Relaxed structures from a DFT study of acetylacetone (enol) adsorbed on β-Si3N4(10-10) with 4.5 NH2 and 4.5 NH per nm²

They can include metastable forms and reference structures, such as a clean host or a free molecule. Learned potentials proposed many of the starting structures, and made any amorphous part.

A slab (C5H38N54O2Si36), relaxed in r2SCAN+rVV10 with the first 48 atoms held:
135
Lattice="11.5584 0 0 -1.5723 11.451 0 0 0 30" pbc="T T F"
H 10.957 0.417 5
H 8.768 2.325 5
H 6.58 4.234 5
H 4.391 6.143 5
H 2.203 8.051 5
H 0.014 9.96 5
H 4.838 0.961 6.159
H 2.649 2.869 6.159
H 0.461 4.778 6.159
H 9.831 6.686 6.159
H 7.642 8.595 6.159
H 5.454 10.504 6.159
Si 10.872 0.317 6.477
Si 8.683 2.225 6.477
Si 6.495 4.134 6.477
Si 4.306 6.042 6.477
Si 2.118 7.951 6.477
Si -0.071 9.859 6.477
N 5.232 0.477 6.955
N 9.247 0.663 6.975
N 3.044 2.386 6.955
N 7.058 2.571 6.975
N 0.855 4.294 6.955
N 4.87 4.48 6.975
N 10.225 6.203 6.955
N 2.681 6.388 6.975
N 8.037 8.111 6.955
N 0.493 8.297 6.975
N 5.848 10.02 6.955
N 9.863 10.205 6.975
N 0.355 1.511 7.179
N 9.725 3.42 7.179
N 7.536 5.328 7.179
N 5.348 7.237 7.179
N 3.159 9.145 7.179
N 0.971 11.054 7.179
Si 1.998 1.187 7.629
Si -0.191 3.095 7.629
Si 9.18 5.003 7.629
Si 6.991 6.912 7.629
Si 4.803 8.82 7.629
Si 2.614 10.729 7.629
Si 6.138 1.516 7.997
Si 3.95 3.425 7.997
Si 1.761 5.333 7.997
Si -0.427 7.242 7.997
Si 8.943 9.15 7.997
Si 6.754 11.059 7.997
N 7.253 0.604 8.944
N 5.064 2.51 8.947
N 2.877 4.418 8.945
N 0.683 6.321 8.942
N 10.051 8.232 8.942
N 7.867 10.145 8.945
N 2.124 1.261 9.361
N -0.062 3.173 9.359
N 9.309 5.085 9.358
N 7.117 6.993 9.359
N 4.926 8.898 9.359
N 2.736 10.802 9.36
Si 3.234 0.333 10.315
Si 1.049 2.245 10.311
Si 10.423 4.159 10.308
Si 8.235 6.07 10.306
Si 6.042 7.977 10.309
Si 3.849 9.878 10.311
Si 7.369 0.72 10.67
Si 5.176 2.626 10.675
Si 2.99 4.538 10.672
Si 0.801 6.449 10.667
Si 10.174 8.36 10.667
Si 7.986 10.265 10.672
N 2.433 6.111 11.144
N 0.249 8.026 11.123
N 9.617 9.932 11.147
N 8.998 0.386 11.155
N 6.809 2.291 11.16
N 4.621 4.2 11.163
N 4.141 1.408 11.311
N 1.955 3.318 11.311
N -0.234 5.231 11.309
N 9.135 7.142 11.309
N 6.951 9.045 11.312
N 4.761 10.953 11.296
N 0.157 1.202 11.37
N 9.524 3.112 11.36
N 7.335 5.022 11.355
N 5.145 6.935 11.368
N 2.965 8.842 11.385
N 0.774 10.745 11.383
Si 10.089 1.542 11.846
Si 7.899 3.453 11.837
Si 5.711 5.365 11.844
Si 3.514 7.262 11.852
Si 1.328 9.165 11.861
Si -0.854 11.08 11.862
H 4.539 0.933 12.114
H 2.391 2.824 12.079
H 0.165 4.764 12.115
H 9.538 6.673 12.112
H 7.387 8.55 12.081
H 5.146 10.49 12.108
N 1.252 8.85 13.546
N 10.045 1.31 13.56
N 7.858 3.227 13.556
N 5.684 5.142 13.563
N 3.444 6.968 13.555
N -0.902 10.82 13.563
H 6.971 3.539 13.945
H 4.793 5.466 13.939
H 2.489 7.054 13.89
H 5.723 9.393 13.933
H 9.168 1.623 13.966
H 4.323 2.958 14.019
H 8.597 3.721 14.043
H 6.42 5.657 14.036
H 0.361 9.097 13.96
H 9.764 11.047 13.984
H 6.327 11.062 14.04
H 6.158 1.292 14.079
H 10.808 1.751 14.06
H 3.996 7.602 14.125
H 2.008 9.211 14.114
H -0.151 11.225 14.111
H 2.677 2.273 14.174
C 5.742 10.297 14.549
C 5.479 0.597 14.555
C 3.663 2.356 14.64
C 4.205 0.998 14.886
C 4.338 10.723 14.857
O 3.567 9.885 15.396
O 3.364 0.172 15.479
H 6.24 10.031 15.484
H 3.516 2.865 15.597
H 2.324 10.757 15.595

A slab (C5H38N54O2Si36), relaxed in r2SCAN+rVV10 with the first 48 atoms held:
135
Lattice="11.5584 0 0 -1.5723 11.451 0 0 0 30" pbc="T T F"
H 10.957 0.417 5
H 8.768 2.325 5
H 6.58 4.234 5
H 4.391 6.143 5
H 2.203 8.051 5
H 0.014 9.96 5
H 4.838 0.961 6.159
H 2.649 2.869 6.159
H 0.461 4.778 6.159
H 9.831 6.686 6.159
H 7.642 8.595 6.159
H 5.454 10.504 6.159
Si 10.872 0.317 6.477
Si 8.683 2.225 6.477
Si 6.495 4.134 6.477
Si 4.306 6.042 6.477
Si 2.118 7.951 6.477
Si -0.071 9.859 6.477
N 5.232 0.477 6.955
N 9.247 0.663 6.975
N 3.044 2.386 6.955
N 7.058 2.571 6.975
N 0.855 4.294 6.955
N 4.87 4.48 6.975
N 10.225 6.203 6.955
N 2.681 6.388 6.975
N 8.037 8.111 6.955
N 0.493 8.297 6.975
N 5.848 10.02 6.955
N 9.863 10.205 6.975
N 0.355 1.511 7.179
N 9.725 3.42 7.179
N 7.536 5.328 7.179
N 5.348 7.237 7.179
N 3.159 9.145 7.179
N 0.971 11.054 7.179
Si 1.998 1.187 7.629
Si -0.191 3.095 7.629
Si 9.18 5.003 7.629
Si 6.991 6.912 7.629
Si 4.803 8.82 7.629
Si 2.614 10.729 7.629
Si 6.138 1.516 7.997
Si 3.95 3.425 7.997
Si 1.761 5.333 7.997
Si -0.427 7.242 7.997
Si 8.943 9.15 7.997
Si 6.754 11.059 7.997
N 7.247 0.598 8.943
N 5.062 2.51 8.946
N 2.876 4.421 8.944
N 0.687 6.328 8.947
N 10.058 8.235 8.945
N 7.865 10.138 8.942
N 2.123 1.265 9.359
N -0.069 3.168 9.359
N 9.305 5.078 9.36
N 7.119 6.989 9.358
N 4.932 8.902 9.358
N 2.742 10.812 9.359
Si 3.238 0.344 10.31
Si 1.046 2.245 10.309
Si 10.415 4.15 10.314
Si 8.23 6.06 10.31
Si 6.046 7.975 10.307
Si 3.858 9.887 10.306
Si 7.368 0.726 10.668
Si 5.181 2.632 10.674
Si 2.992 4.538 10.671
Si 0.799 6.442 10.674
Si 10.17 8.354 10.672
Si 7.982 10.265 10.668
N 9.001 0.39 11.126
N 6.813 2.298 11.147
N 9.614 9.928 11.145
N 4.622 4.205 11.157
N 2.432 6.109 11.162
N 0.243 8.015 11.162
N 4.144 1.413 11.316
N 1.956 3.32 11.296
N -0.234 5.223 11.308
N 9.133 7.136 11.306
N 6.945 9.049 11.309
N 4.757 10.96 11.31
N 0.159 1.207 11.379
N 9.528 3.112 11.381
N 7.34 5.019 11.372
N 5.147 6.929 11.358
N 2.958 8.839 11.355
N 0.77 10.75 11.366
Si 5.714 5.36 11.849
Si 3.523 7.271 11.837
Si 1.333 9.178 11.841
Si -0.861 11.08 11.849
Si 10.082 1.532 11.854
Si 7.9 3.445 11.865
H 4.581 0.916 12.084
H 2.339 2.856 12.109
H 0.163 4.747 12.11
H 9.534 6.664 12.106
H 7.338 8.585 12.119
H 5.16 10.49 12.112
N 10.011 1.218 13.543
N 7.851 3.179 13.563
N 5.675 5.134 13.562
N 3.491 7.048 13.557
N 1.302 8.942 13.559
N -0.919 10.797 13.556
H -0.375 6.759 13.798
H 9.109 1.459 13.942
H 2.604 7.36 13.948
H 0.4 9.224 13.939
H 9.704 10.967 13.915
H 6.951 3.377 13.984
H 4.814 5.476 13.978
H 4.23 7.551 14.036
H 2.018 9.472 14.045
H 10.735 1.66 14.095
H 2.837 1.959 14.066
H 3.413 3.641 14.079
H 8.589 3.583 14.13
H 1.584 5.277 14.053
H 6.462 5.535 14.057
H -0.287 11.373 14.102
H 9.558 6.149 14.265
C 2.848 2.895 14.635
C 0.948 4.564 14.56
C 10.605 6.239 14.561
C 1.459 3.335 14.912
C -0.405 4.882 14.876
O 10.403 4.045 15.446
O 0.713 2.452 15.546
H -0.927 6.842 15.473
H 3.361 2.685 15.576
H -0.198 2.935 15.665

A slab (C5H38N54O2Si36), relaxed in r2SCAN+rVV10 with the first 48 atoms held:
135
Lattice="11.5584 0 0 -1.5723 11.451 0 0 0 30" pbc="T T F"
H 10.957 0.417 5
H 8.768 2.325 5
H 6.58 4.234 5
H 4.391 6.143 5
H 2.203 8.051 5
H 0.014 9.96 5
H 4.838 0.961 6.159
H 2.649 2.869 6.159
H 0.461 4.778 6.159
H 9.831 6.686 6.159
H 7.642 8.595 6.159
H 5.454 10.504 6.159
Si 10.872 0.317 6.477
Si 8.683 2.225 6.477
Si 6.495 4.134 6.477
Si 4.306 6.042 6.477
Si 2.118 7.951 6.477
Si -0.071 9.859 6.477
N 5.232 0.477 6.955
N 9.247 0.663 6.975
N 3.044 2.386 6.955
N 7.058 2.571 6.975
N 0.855 4.294 6.955
N 4.87 4.48 6.975
N 10.225 6.203 6.955
N 2.681 6.388 6.975
N 8.037 8.111 6.955
N 0.493 8.297 6.975
N 5.848 10.02 6.955
N 9.863 10.205 6.975
N 0.355 1.511 7.179
N 9.725 3.42 7.179
N 7.536 5.328 7.179
N 5.348 7.237 7.179
N 3.159 9.145 7.179
N 0.971 11.054 7.179
Si 1.998 1.187 7.629
Si -0.191 3.095 7.629
Si 9.18 5.003 7.629
Si 6.991 6.912 7.629
Si 4.803 8.82 7.629
Si 2.614 10.729 7.629
Si 6.138 1.516 7.997
Si 3.95 3.425 7.997
Si 1.761 5.333 7.997
Si -0.427 7.242 7.997
Si 8.943 9.15 7.997
Si 6.754 11.059 7.997
N 5.063 2.507 8.947
N 2.872 4.413 8.942
N 0.683 6.325 8.944
N 10.056 8.235 8.947
N 7.87 10.148 8.947
N 7.251 0.599 8.952
N 2.129 1.27 9.356
N -0.06 3.182 9.356
N 9.306 5.089 9.356
N 7.111 6.99 9.357
N 4.925 8.897 9.357
N 2.74 10.806 9.357
Si 3.237 0.338 10.305
Si 1.05 2.252 10.302
Si 10.418 4.163 10.303
Si 8.224 6.067 10.306
Si 6.035 7.971 10.312
Si 3.849 9.875 10.31
Si 7.361 0.709 10.683
Si 5.174 2.625 10.676
Si 2.986 4.534 10.668
Si 0.797 6.445 10.671
Si 10.171 8.349 10.675
Si 7.979 10.256 10.678
N 4.617 4.199 11.145
N 2.428 6.104 11.135
N 8.993 0.377 11.175
N 6.803 2.283 11.17
N 0.243 8.017 11.159
N 9.611 9.919 11.164
N 0.146 1.201 11.34
N 4.132 1.411 11.314
N 9.513 3.111 11.339
N 1.948 3.318 11.314
N -0.238 5.226 11.314
N 9.136 7.131 11.306
N 6.949 9.037 11.299
N 4.747 10.947 11.31
N 7.325 5.02 11.353
N 5.141 6.933 11.377
N 2.953 8.831 11.363
N 0.763 10.743 11.351
Si 10.085 1.549 11.831
Si 7.892 3.454 11.832
Si 5.698 5.355 11.849
Si 3.506 7.256 11.846
Si -0.859 11.086 11.827
Si 1.332 9.177 11.851
H 4.537 0.933 12.109
H 2.377 2.829 12.091
H 0.192 4.734 12.089
H 9.522 6.656 12.113
H 7.318 8.575 12.12
H 5.059 10.5 12.165
N 3.404 6.959 13.545
N 10.078 1.373 13.558
N 7.866 3.241 13.554
N 5.647 5.084 13.555
N 1.298 8.972 13.566
N -0.899 10.884 13.55
H 9.197 1.707 13.944
H 6.956 3.514 13.922
H 4.725 5.319 13.918
H 2.448 7.044 13.874
H 9.748 11.153 13.915
H 1.369 0.002 14.023
H 10.826 1.899 13.998
H 8.561 3.814 14.022
H 0.453 9.349 13.984
H 2.111 9.339 14.044
H 7.084 0.716 14.051
H 6.318 5.657 14.056
H 3.961 7.602 14.098
H 6.222 8.203 14.092
H 9.803 8.102 14.186
O 5.267 9.364 14.196
O 7.128 7.739 14.254
C 6.015 10.222 14.739
C 7.874 8.665 14.83
C 7.04 0.14 14.982
C 9.262 8.24 15.127
C 7.36 9.912 15.093
H 5.992 0.071 15.274
H 7.987 10.667 15.543
H 9.252 7.281 15.648
H 7.609 0.691 15.729
H 9.793 8.984 15.714

A slab (C5H38N54O2Si36), relaxed in r2SCAN+rVV10 with the first 48 atoms held:
135
Lattice="11.5584 0 0 -1.5723 11.451 0 0 0 30" pbc="T T F"
H 10.957 0.417 5
H 8.768 2.325 5
H 6.58 4.234 5
H 4.391 6.143 5
H 2.203 8.051 5
H 0.014 9.96 5
H 4.838 0.961 6.159
H 2.649 2.869 6.159
H 0.461 4.778 6.159
H 9.831 6.686 6.159
H 7.642 8.595 6.159
H 5.454 10.504 6.159
Si 10.872 0.317 6.477
Si 8.683 2.225 6.477
Si 6.495 4.134 6.477
Si 4.306 6.042 6.477
Si 2.118 7.951 6.477
Si -0.071 9.859 6.477
N 5.232 0.477 6.955
N 9.247 0.663 6.975
N 3.044 2.386 6.955
N 7.058 2.571 6.975
N 0.855 4.294 6.955
N 4.87 4.48 6.975
N 10.225 6.203 6.955
N 2.681 6.388 6.975
N 8.037 8.111 6.955
N 0.493 8.297 6.975
N 5.848 10.02 6.955
N 9.863 10.205 6.975
N 0.355 1.511 7.179
N 9.725 3.42 7.179
N 7.536 5.328 7.179
N 5.348 7.237 7.179
N 3.159 9.145 7.179
N 0.971 11.054 7.179
Si 1.998 1.187 7.629
Si -0.191 3.095 7.629
Si 9.18 5.003 7.629
Si 6.991 6.912 7.629
Si 4.803 8.82 7.629
Si 2.614 10.729 7.629
Si 6.138 1.516 7.997
Si 3.95 3.425 7.997
Si 1.761 5.333 7.997
Si -0.427 7.242 7.997
Si 8.943 9.15 7.997
Si 6.754 11.059 7.997
N 7.252 0.603 8.942
N 5.061 2.507 8.944
N 2.873 4.416 8.944
N 0.685 6.325 8.944
N 10.055 8.235 8.944
N 7.869 10.145 8.942
N 2.125 1.264 9.36
N -0.063 3.174 9.359
N 9.307 5.082 9.36
N 7.117 6.988 9.36
N 4.926 8.894 9.36
N 2.741 10.806 9.361
Si 3.24 0.341 10.312
Si 1.052 2.249 10.312
Si 10.423 4.158 10.311
Si 8.233 6.066 10.311
Si 6.044 7.973 10.31
Si 3.857 9.884 10.313
Si 7.371 0.728 10.667
Si 5.181 2.634 10.67
Si 2.993 4.542 10.669
Si 0.806 6.451 10.67
Si 10.175 8.359 10.669
Si 7.987 10.271 10.668
N 9.003 0.393 11.144
N 6.814 2.301 11.145
N 4.627 4.21 11.141
N 2.44 6.119 11.142
N 0.25 8.026 11.142
N 9.618 9.932 11.15
N 4.146 1.416 11.305
N 1.955 3.328 11.306
N -0.234 5.237 11.308
N 9.138 7.142 11.311
N 6.952 9.05 11.299
N 4.77 10.956 11.303
N 0.161 1.209 11.375
N 9.531 3.118 11.373
N 7.342 5.027 11.375
N 5.158 6.938 11.386
N 2.969 8.846 11.385
N 0.777 10.751 11.379
Si 10.088 1.542 11.853
Si 7.902 3.451 11.853
Si 5.712 5.356 11.851
Si 3.524 7.266 11.855
Si 1.334 9.174 11.852
Si -0.854 11.086 11.855
H 4.515 0.964 12.132
H 2.324 2.88 12.135
H 0.146 4.78 12.127
H 9.555 6.656 12.096
H 7.365 8.574 12.09
H 5.202 10.478 12.085
N 10.052 1.266 13.553
N 7.855 3.175 13.552
N 5.655 5.072 13.555
N 3.465 6.985 13.56
N 1.272 8.888 13.556
N -0.897 10.809 13.56
H 2.553 7.204 13.948
H 0.363 9.12 13.945
H 6.043 1.116 13.952
H 9.15 1.43 13.987
H 6.968 3.422 13.977
H 4.749 5.304 13.951
H 7.394 7.71 14.037
H 8.926 8.615 13.969
H 5.59 9.375 13.954
H 9.769 11.056 13.979
H 10.763 1.748 14.089
H 8.609 3.573 14.095
H 6.374 5.535 14.097
H 4.169 7.469 14.105
H 1.98 9.369 14.099
H 3.737 10.956 14.069
H -0.162 11.27 14.083
C 5.857 0.269 14.62
C 8.072 8.35 14.601
C 6.145 9.992 14.647
C 7.399 9.593 15.056
C 5.616 11.232 15.11
H 5.27 0.637 15.463
H 8.465 7.805 15.462
O 7.835 0.507 15.906
O 8.102 10.327 15.886
H 7.498 11.15 16.067

A slab (C5H38N54O2Si36), relaxed in r2SCAN+rVV10 with the first 48 atoms held:
135
Lattice="11.5584 0 0 -1.5723 11.451 0 0 0 30" pbc="T T F"
H 10.957 0.417 5
H 8.768 2.325 5
H 6.58 4.234 5
H 4.391 6.143 5
H 2.203 8.051 5
H 0.014 9.96 5
H 4.838 0.961 6.159
H 2.649 2.869 6.159
H 0.461 4.778 6.159
H 9.831 6.686 6.159
H 7.642 8.595 6.159
H 5.454 10.504 6.159
Si 10.872 0.317 6.477
Si 8.683 2.225 6.477
Si 6.495 4.134 6.477
Si 4.306 6.042 6.477
Si 2.118 7.951 6.477
Si -0.071 9.859 6.477
N 5.232 0.477 6.955
N 9.247 0.663 6.975
N 3.044 2.386 6.955
N 7.058 2.571 6.975
N 0.855 4.294 6.955
N 4.87 4.48 6.975
N 10.225 6.203 6.955
N 2.681 6.388 6.975
N 8.037 8.111 6.955
N 0.493 8.297 6.975
N 5.848 10.02 6.955
N 9.863 10.205 6.975
N 0.355 1.511 7.179
N 9.725 3.42 7.179
N 7.536 5.328 7.179
N 5.348 7.237 7.179
N 3.159 9.145 7.179
N 0.971 11.054 7.179
Si 1.998 1.187 7.629
Si -0.191 3.095 7.629
Si 9.18 5.003 7.629
Si 6.991 6.912 7.629
Si 4.803 8.82 7.629
Si 2.614 10.729 7.629
Si 6.138 1.516 7.997
Si 3.95 3.425 7.997
Si 1.761 5.333 7.997
Si -0.427 7.242 7.997
Si 8.943 9.15 7.997
Si 6.754 11.059 7.997
N 0.689 6.322 8.949
N 10.059 8.225 8.949
N 7.867 10.135 8.947
N 7.251 0.6 8.955
N 5.071 2.518 8.956
N 2.881 4.419 8.952
N 9.302 5.101 9.35
N 7.103 7.007 9.343
N 4.91 8.919 9.343
N 2.112 1.278 9.359
N -0.07 3.191 9.359
N 2.728 10.825 9.357
Si 3.229 0.358 10.312
Si 1.044 2.267 10.315
Si 10.423 4.185 10.308
Si 8.249 6.11 10.288
Si 6.047 8.016 10.281
Si 3.851 9.905 10.304
Si 7.374 0.709 10.687
Si 5.192 2.622 10.687
Si 2.988 4.545 10.68
Si 0.809 6.466 10.676
Si 10.179 8.355 10.681
Si 7.986 10.252 10.675
N 9.625 9.933 11.143
N 9.014 0.38 11.157
N 6.83 2.292 11.18
N 4.633 4.205 11.189
N 2.445 6.124 11.151
N 0.263 8.043 11.159
N 4.146 1.42 11.311
N 1.971 3.323 11.293
N 7.323 5.055 11.316
N -0.22 5.248 11.277
N 5.124 6.969 11.311
N 9.144 7.148 11.291
N 6.946 9.054 11.278
N 4.75 10.962 11.314
N 0.144 1.241 11.394
N 9.518 3.152 11.377
N 2.949 8.867 11.354
N 0.754 10.786 11.381
Si 5.709 5.426 11.717
Si 10.055 1.573 11.842
Si 7.879 3.502 11.834
Si 3.506 7.304 11.824
Si -0.882 11.104 11.841
Si 1.331 9.213 11.859
H 4.494 0.967 12.145
H 2.198 2.97 12.211
H 4.991 10.553 12.214
H -0.357 5.193 12.275
H 8.821 7.198 12.255
H 6.783 8.943 12.277
N 9.773 1.438 13.546
N 5.693 5.463 13.541
N 3.506 7.065 13.545
N -1.015 10.811 13.539
N 7.671 3.524 13.562
N 1.335 9.005 13.575
H 4.746 5.772 13.845
H 6.369 6.21 13.823
H 9.665 0.494 13.895
H 6.032 4.571 13.921
H 2.572 7.154 13.931
O 5.568 9.165 13.891
H 9.664 10.434 13.87
H 8.049 2.674 13.974
H 8.174 4.306 13.977
O 7.764 7.211 13.961
H 4.092 7.78 13.982
H 0.498 9.396 13.997
H 2.149 9.408 14.024
H 0.905 0.053 14.186
H 10.393 1.947 14.162
H 10.33 7.679 14.336
H 7.058 0.266 14.526
C 8.264 8.119 14.678
C 6.334 9.756 14.688
C 7.642 9.335 15.04
C 9.668 7.86 15.187
C 5.811 11.035 15.317
H 8.183 9.961 15.741
H 9.659 6.947 15.787
H 10.076 8.676 15.783
H 4.928 10.792 15.912
H 8.108 0.092 15.952

A slab (H30N54Si36), relaxed in r2SCAN+rVV10 with the first 48 atoms held:
120
Lattice="11.5584 0 0 -1.5723 11.451 0 0 0 26" pbc="T T F"
H 10.957 0.417 5
H 8.768 2.325 5
H 6.58 4.234 5
H 4.391 6.143 5
H 2.203 8.051 5
H 0.014 9.96 5
H 4.838 0.961 6.159
H 2.649 2.869 6.159
H 0.461 4.778 6.159
H 9.831 6.686 6.159
H 7.642 8.595 6.159
H 5.454 10.504 6.159
Si 10.872 0.317 6.477
Si 8.683 2.225 6.477
Si 6.495 4.134 6.477
Si 4.306 6.042 6.477
Si 2.118 7.951 6.477
Si -0.071 9.859 6.477
N 5.232 0.477 6.955
N 9.247 0.663 6.975
N 3.044 2.386 6.955
N 7.058 2.571 6.975
N 0.855 4.294 6.955
N 4.87 4.48 6.975
N 10.225 6.203 6.955
N 2.681 6.388 6.975
N 8.037 8.111 6.955
N 0.493 8.297 6.975
N 5.848 10.02 6.955
N 9.863 10.205 6.975
N 0.355 1.511 7.179
N 9.725 3.42 7.179
N 7.536 5.328 7.179
N 5.348 7.237 7.179
N 3.159 9.145 7.179
N 0.971 11.054 7.179
Si 1.998 1.187 7.629
Si -0.191 3.095 7.629
Si 9.18 5.003 7.629
Si 6.991 6.912 7.629
Si 4.803 8.82 7.629
Si 2.614 10.729 7.629
Si 6.138 1.516 7.997
Si 3.95 3.425 7.997
Si 1.761 5.333 7.997
Si -0.427 7.242 7.997
Si 8.943 9.15 7.997
Si 6.754 11.059 7.997
N 7.25 0.599 8.943
N 5.067 2.509 8.948
N 2.874 4.417 8.947
N 0.684 6.325 8.946
N 10.055 8.234 8.946
N 7.866 10.138 8.941
N 2.122 1.272 9.359
N -0.062 3.18 9.357
N 9.302 5.085 9.358
N 7.112 6.994 9.358
N 4.927 8.904 9.357
N 2.738 10.816 9.357
Si 3.24 0.352 10.31
Si 1.052 2.261 10.31
Si 10.418 4.161 10.307
Si 8.223 6.066 10.309
Si 6.031 7.97 10.31
Si 3.848 9.886 10.305
Si 7.362 0.717 10.668
Si 5.191 2.639 10.679
Si 3.004 4.542 10.677
Si 0.802 6.447 10.675
Si 10.172 8.349 10.672
Si 7.977 10.245 10.662
N 8.995 0.364 11.135
N 4.638 4.211 11.149
N 6.829 2.287 11.165
N 2.432 6.113 11.152
N 0.244 8.024 11.153
N 9.609 9.924 11.151
N 4.149 1.419 11.308
N 1.957 3.327 11.309
N -0.242 5.234 11.307
N 9.127 7.142 11.304
N 6.939 9.04 11.314
N 4.754 10.952 11.309
N 0.144 1.219 11.371
N 9.521 3.108 11.354
N 7.324 5.029 11.361
N 5.13 6.94 11.364
N 2.946 8.847 11.352
N 0.761 10.764 11.367
Si 10.058 1.538 11.812
Si 3.508 7.278 11.846
Si 1.326 9.187 11.843
Si -0.871 11.091 11.828
Si 7.889 3.478 11.852
Si 5.704 5.388 11.886
H 4.525 0.962 12.129
H 2.335 2.873 12.131
H 0.124 4.788 12.138
H 9.476 6.702 12.146
H 7.348 8.546 12.098
H 5.161 10.467 12.099
N 9.817 1.322 13.514
N -0.931 10.818 13.54
N 7.76 3.432 13.574
N 5.686 5.338 13.597
N 3.458 7.061 13.555
N 1.291 8.953 13.556
H 9.389 0.467 13.829
H 0.399 9.239 13.947
H 9.703 10.791 13.941
H 8.277 2.651 13.966
H 8.081 4.285 14.017
H 6.056 4.476 13.981
H 4.776 5.556 13.985
H 2.557 7.308 13.951
H 2.025 9.45 14.048
H 4.188 7.545 14.063
H -0.351 11.427 14.105
H 10.486 1.668 14.185
